## NaBa2ReO6 (Fm-3m), electrons
r²SCAN+SOC results
Seebeck coefficient at 900 K (doping 1e+18 per cm³): -740 μV/K
Seebeck coefficient at 900 K (doping 1e+19 per cm³): -542 μV/K
Seebeck coefficient at 900 K (doping 1e+20 per cm³): -344 μV/K
Seebeck coefficient at 900 K (doping 1e+21 per cm³): -152 μV/K